{"compound": "rhombohedral BaTiO3", "system": "Sb_Ba", "method": "G₀W₀@r2SCAN + r2SCAN relaxation energies", "remark": "the host's gap is unsure; not converged with the cell's size; not checked against measurements", "E(+3/+1) - E_VBM [eV]": 0.72}
{"compound": "zero-bias junction of FE Hf0.5Zr0.5O2(001) (Pca2_1) with Ti-terminated TiN(111) on both sides", "system": "8 cation planes thick, ordered alloy, rock-salt TiN strained to fit the film, abrupt single-domain model, polarization counted from cubic fluorite, with 1/2 O removed and 1/2 F added for each outermost cation at its top interface, at the top electrode", "method": "TASK on r2SCAN+rVV10 geometries", "remark": "the same calculation in r2SCAN+rVV10 missed its lab check; includes any change in the interface's bonding", "n-type Schottky barrier for P away from the electrode relative to P toward it [eV]": 0.18}
{"compound": "VC", "space_group": "Fm-3m", "system": "B at a vacancy trap on the V sublattice, 4 C neighboring B, with off-lattice displacement of host C", "method": "r²SCAN", "remark": "run without spin, though r2SCAN would give the crystal moments", "closest B-C contact [Å]": 1.64, "distance from B to the nearest ideal V lattice site (vacant) [Å]": 0.73, "B displacement from the center of the nearest C vacancy [Å]": 2.5}
{"compound": "amorphous multicomponent oxide with In, Ga and Zn cations in a mole ratio of 1:4:1", "system": "Ga atom (bonded to 4 O; to 5 O without the defect; 2.19 Å from the defect) at an O vacancy holding two H (charge +2; as one H on metal and a hydroxyl; the missing O was bonded to 2 Ga and 1 Zn; nearest metals Ga at 1.9 Å, Ga at 2.2 Å, Zn at 2.6 Å, Ga at 3.0 Å and Ga at 3.6 Å)", "method": "HSE06 on r2SCAN geometries", "remark": "such values missed their lab check; a learned potential made the glass", "⁷¹Ga quadrupole coupling constant (C_Q) [MHz]": -34.1}
{"compound": "cubic In2O3", "system": "nearest-neighbor Ti_In–Mg_In pair, charge +1, spin 1/2, on the In site with 6 O at a mean 2.18 Å and the In site with 6 O at a mean 2.19 Å, about C1 symmetry, nucleus: O with 1 Ti at 1.93 Å, 1 In at 2.36 Å and 1 Mg at 2.48 Å, with the most spin", "method": "HSE", "remark": "a lower, rearranged state exists", "principal component of A(¹⁷O) with the smallest absolute value [MHz]": 42.3, "¹⁷O HFC principal value A_ii (second largest in magnitude) [MHz]": 44.3, "largest-magnitude principal value of the ¹⁷O hyperfine tensor [MHz]": -258, "core contribution to the ¹⁷O Fermi contact term [MHz]": 88.9}
{"compound": "Sn:HfO2 in the non-polar Pbcn phase, 6.25% Sn on cation sites", "system": "coherent with the (001) plane of the polar phase at 0% biaxial strain, in its own most stable orientation, one SQS supercell (Hf30Sn2O64)", "method": "LDA", "remark": "not checked against measurements", "ΔE relative to the polar Pca2_1 film [meV per formula unit]": 113.6}
{"compound": "amorphous phase of CaMgSi2O6", "system": "reaction Mg-O + NH3 → Mg-NH2 + H-O of one molecule with one Mg-O bond, at one 1.96 Å bond picked as typical, with the attacked Mg bonded to 4 O, and the leaving O to 1 Si, 1 Mg and 1 Ca at angles of 104° and 127° to the bond, at the transition state", "method": "r2SCAN+rVV10", "remark": "a learned potential made the glass; other bonds change too; the attacked bond doesn't fully break", "imaginary-mode wavenumber with the rest of the host held rigid [cm⁻¹]": 400, "distance of the departing oxygen atom from the attacked magnesium atom [Å]": 2.26, "distance of the molecule's nitrogen atom from the attacked magnesium atom [Å]": 2.12, "separation of the migrating hydrogen from the molecule-derived nitrogen [Å]": 1.84, "distance between the leaving O and the transferred H [Å]": 0.99}
{"compound": "F2 on clean Cu(100)", "system": "coverage 0.99 per nm², reacted: split into 2 × F (on Cu), 1 F-F bond opened", "method": "r2SCAN+rVV10", "adsorption energy contribution from nonlocal vdW correlation [eV]": -0.13}
{"compound": "OH-terminated amorphous Al2O3 (7.2 OH nm⁻²)", "system": "C atom (in a molecule with no bond to the surface; bonded to 3 C and Ru; one of 3 alike) of intact adsorbed (2,4-dimethylpentadienyl)(ethylcyclopentadienyl)ruthenium, coverage = 0.90/nm2", "method": "r2SCAN on r2SCAN+rVV10 geometries", "remark": "one small patch, and a learned potential made the glass; the surface is metastable, as it has a lower form", "net Bader charge of the carbon atom in the ground state [e]": -0.12, "C Bader charge (core-hole state, incl. hole charge) [e]": -1.18, "number of electrons gained by the adsorbate on core-hole formation from Bader analysis, which overestimates the charge transfer": 0.06, "spread of the C 1s initial-state shifts across like atoms (highest minus lowest) [eV]": 0.24}
{"compound": "near-interface regular Si–O bond, a-Al2O3 on a-SiO2", "system": "0.4 Å into the amorphous Al2O3 from interface 1, total charge 0, reaction: Si-O + H2O → Si-OH + H-O", "method": "r²SCAN", "remark": "one path at one site in one model; not checked against measurements", "forward activation energy [eV]": 2.64, "reverse barrier [eV]": 1.90, "reaction energy ΔE_r (E_FS − E_IS) [eV]": 0.74}
{"compound": "Ta substituting for one Ni atom 3.4 Å beneath the (100) surface of ferromagnetic Ni", "method": "RPBE on rescaled rev-vdW-DF2 geometries", "remark": "the same calculation in rev-vdW-DF2 missed its lab check on pure metals", "incorporation energy of Ta in place of Ni with respect to crystalline Ta and ferromagnetic crystalline Ni [eV]": -0.90, "ΔE_seg (this site minus the equivalent site at 5.2 Å depth) [eV]": 0.02}
{"compound": "a-InGaZnO4 (6.9 OH/nm²)", "system": "band of the O-H stretch of hydrogen-bonded OH bonded to two Zn (mixed with the O-H stretch of hydrogen-bonded OH bonded to In and Zn; one mode per cell) at the reacting site before the step O-H* + O-SiH2(NEt2)* → (O)2SiH2* + HNEt2 (earlier: SiH2(NEt2)2 binds at O-H and loses NEt2 as HNEt2), cell covering 1.2 square nanometres", "method": "r2SCAN+rVV10", "remark": "such values missed their lab check in r2SCAN+rVV10; one small patch, and a learned potential made the glass; rough for a hydrogen-bonded group", "band position with Morse anharmonic correction [cm⁻¹]": 3449}
{"compound": "(100)-oriented t-HfO2 (P42/nmc) between two ruthenium (0001) electrodes shorted together", "system": "8 cation planes thick, clamped to the polar phase's lattice, pseudocubic indices, fourfold axis in the plane along the polar phase's long axis, hcp Ru strained to fit the film, abrupt single-domain model", "method": "LDA on r2SCAN+rVV10 geometries", "remark": "not checked against measurements; the electrode is strained by up to 6.4%; the film's middle turned polar", "out-of-plane E-field magnitude inside the film [MV/cm]": 2.2}
{"compound": "C", "space_group": "Fd-3m", "system": "As on C's site next to interstitial H, net spin 1 μB at charge +1 and 0 μB at charge 0, in a metastable form at charge 0", "method": "HSE", "remark": "the pair isn't bound at some charges", "ΔQ in the one-dimensional configuration coordinate diagram (+1/0) [amu^½ Å]": 0.49, "max. atomic displacement, +1/0 [Å]": 0.15}
{"compound": "c-Si", "system": "nearest-neighbor Na_i–C_Si pair, total magnetic moment 0 μB for q = +1 and 1 μB for q = 0", "method": "r²SCAN", "remark": "a lower electronic state was found; one charge is never the lowest (negative U); the pair isn't bound at some charges; one vibration describes it poorly; from an extrapolated curve; such values missed their lab check", "Huang-Rhys parameter for charge state 0, from the relaxed geometry of charge state +1": 20}
{"compound": "monoclinic HfO2", "space_group": "P21/c", "system": "nearest-neighbor W_Hf–Si_Hf pair, charge -2, spin 1, about C1 symmetry, nucleus: O with 1 Si at 1.67 Å and 2 Hf at 2.11 to 2.19 Å, 4.43 Å from the atom with the most spin", "method": "r2SCAN on HSE06 geometries", "remark": "may be spin-contaminated", "¹⁷O NQCC [MHz]": -3.14, "net unpaired spin inside the atomic Voronoi polyhedron [electrons]": -0.050}
{"compound": "amorphous Ga-Zn oxide (Ga:Zn = 1:5)", "system": "O atom (bonded to 4 Zn; 3.19 Å from the defect) at interstitial H (charge +1; as a hydroxyl; nearest metals Zn at 2.4 Å, Zn at 2.5 Å, Zn at 2.6 Å, Zn at 2.8 Å and Zn at 2.8 Å)", "method": "r²SCAN", "remark": "not checked against measurements; a learned potential made the glass; without the cell's charged background, about 0.2 eV higher per unit of positive charge; with the core hole its sign may differ", "O 1s BE shift (initial state only) vs. mean O BE of the defect-free film [eV]": -0.02, "O 1s BE shift (initial state only, same atom, defective minus pristine) [eV]": 0.02}
{"compound": "Si0.5Ge0.5(100)-(2×1):Cl (one Cl per dimer atom)", "system": "etch step (*Si)2SiCl2 + HCl(g) → (*Si)SiCl3 + *SiH (HCl breaking the Si-Si back bond; once the site has reacted with 1 HCl), silicon atom with starting bonds of 2.06 and 2.07 Å to chlorine and 2.36 and 2.38 Å to silicon, losing the 2.38 Å bond, 1.22 nm² simulation cell", "method": "rev-vdW-DF2//r2SCAN+rVV10", "remark": "not checked against measurements; includes the strain of a crowded layer; one random arrangement of the alloy; other bonds change too", "energy of reaction (infinitely separated reactants to product) [eV]": 0.63}
{"compound": "beta-Ga2O3", "space_group": "C2/m", "system": "nearest-neighbor C_O–Be_Ga pair, charge 0, spin 1/2, on the Ga site with 4 O at a mean 1.84 Å and the O site with 3 Ga at a mean 1.87 Å, about C1 symmetry, nucleus: Ga with 3 O at 1.83 to 1.89 Å and 1 C at 1.96 Å, 1.96 Å from the atom with the most spin", "method": "DD-PBE0 on HSE06 geometries", "remark": "this charge is never the stable one; the isotropic part lacks core polarization", "Fermi contact term for ⁶⁹Ga [MHz]": -44.6, "axial hyperfine coupling constant b of ⁶⁹Ga (with A∥ = a + 2b) [MHz]": 10.9}
{"compound": "bare hexagonal La2O3(0001)", "system": "surface O atom (bonded to 2 La, and to C of the adsorbate; 0.9 Å above the adsorbate-free surface's top heavy atom) beside intact adsorbed HCOOH, coverage 0.83 per nm²", "method": "HSE06 ΔSCF on r2SCAN+rVV10 geometries", "remark": "its lab check passed, but had no case like this; the substrate's O line converged slowly; at best metastable, as a reacted form is lower; a bond of the surface opens; a little less sure, as it converged slowly", "O 1s BE shift from the substrate signal [eV]": 2.07}
{"compound": "amorphous Ga-Zn oxide (Ga:Zn = 2:1)", "system": "O atom (bonded to 2 Ga and 1 Zn; 2.72 Å from the defect) at interstitial H (charge -1; as H on metal; nearest metals Ga at 1.5 Å, Ga at 2.5 Å, Ga at 2.8 Å, Ga at 3.0 Å and Ga at 3.1 Å)", "method": "r²SCAN", "remark": "not checked against measurements; a learned potential made the glass; usually not the lowest form at this charge; without the cell's charged background, about 0.2 eV higher per unit of positive charge; with the core hole its sign may differ", "O 1s BE shift (initial state only) vs. mean O BE of the defect-free film [eV]": 0.10, "O 1s BE shift (initial state only, same atom, defective minus pristine) [eV]": 0.08}
{"compound": "ZrS2-supported PtSSe layer (Se-Pt-S bottom to top) in the registry halfway between AbC AbC and AbC BcA", "system": "stacking sequence read from the bottom up, capital letters denote anions, lattice-matched by strain", "method": "optB86b-vdW", "remark": "not checked against measurements; sensitive to the choice of valence shells", "E − E(AbC AbC) [meV per unit cell]": 29.46, "vdW gap d_vdW (atomic plane to atomic plane) [Å]": 3.095}
{"compound": "unpassivated Ge(111)-2×2 surface with germanium adatoms", "system": "reaction Si3H8(g) → Si3H7* + H* (dissociative adsorption; Si3H7 goes to the Ge rest atom and H to the Ge adatom) at an adatom and the nearest rest atom (bare Ge and bare Ge), cell cross-section 1.66 nm² parallel to the surface", "method": "transition-state theory on r2SCAN+rVV10", "remark": "this method missed its lab check on barriers", "log10 of the rate constant in s⁻¹ from the adsorbed state at 300 °C": 6.1, "log10 of the rate constant in s⁻¹ from the adsorbed state at 400 °C": 6.7, "log10 of the rate constant in s⁻¹ from the adsorbed state at 500 °C": 7.2}
{"compound": "amorphous In-Ga-Zn oxide (In:Ga:Zn = 2:3:1)", "system": "O atom (bonded to 3 In and 1 Zn; 2.97 Å from the defect) at an O vacancy holding one H (charge -1; as H on metal; the missing O was bonded to 3 In; nearest metals In at 1.8 Å, In at 2.3 Å, In at 2.5 Å, Zn at 2.9 Å and Ga at 3.0 Å)", "method": "r²SCAN", "remark": "not checked against measurements; a learned potential made the glass; metals trap two of the electrons, and in HSE06 such forms are almost never as stable as charge +1; without the cell's charged background, about 0.2 eV higher per unit of positive charge; with the core hole its sign may differ", "O 1s BE shift (initial state only) vs. mean O BE of the defect-free film [eV]": 0.18, "O 1s BE shift (initial state only, same atom, defective minus pristine) [eV]": 0.12}